[DFT (r2SCAN)] GaLaCaGe (Amm2): S-wave velocity of the polycrystalline material = 2.673 km/s, θD from elastic constants = 295.7 K
[DFT-PBEsol] CuYSe2 (C2/m): S-wave velocity of the polycrystalline material = 2.205 km/s, θD from elastic constants = 260.8 K
[DFT (r2SCAN)] HfPbRb2Se4 (P2/m): S-wave velocity of the polycrystalline material = 1.968 km/s, θD from elastic constants = 208.2 K
[hybrid DFT (HSE06)] Mn2PtSc3 (P4/mmm): S-wave velocity of the polycrystalline material = 2.752 km/s, θD from elastic constants = 338.4 K
[hybrid DFT (HSE06)] Ga6MoNb (P4/mmm): S-wave velocity of the polycrystalline material = 3.354 km/s, θD from elastic constants = 444.8 K
[DFT (LDA)] B1 ZnPo: S-wave velocity of the polycrystalline material = 1.549 km/s, θD from elastic constants = 178.4 K
[MACE-MPA-0 (machine-learned potential)] Al4Cu2MoNb (C2): S-wave velocity of the polycrystalline material = 3.096 km/s, θD from elastic constants = 420.6 K
[DFT (LDA)] NiVZr2Ge2 (P-4m2): S-wave velocity of the polycrystalline material = 3.149 km/s, θD from elastic constants = 418.8 K
[DFT (r2SCAN)] AgKGe2H6 (Pm): S-wave velocity of the polycrystalline material = 1.189 km/s, θD from elastic constants = 152.2 K
[MACE-MPA-0 (machine-learned potential)] ordered Mg0.25Cd0.75S0.75Se0.25 (Fmmm): S-wave velocity of the polycrystalline material = 2.427 km/s, θD from elastic constants = 292.8 K
[PET-OMat-S+D3(BJ) (machine-learned potential)] ordered Mg0.5Cd0.25Zn0.25Te (I-42m): S-wave velocity of the polycrystalline material = 1.694 km/s, θD from elastic constants = 178.3 K
[hybrid DFT (HSE06)] GaAl3P3Sb (R3m): S-wave velocity of the polycrystalline material = 3.696 km/s, θD from elastic constants = 433.1 K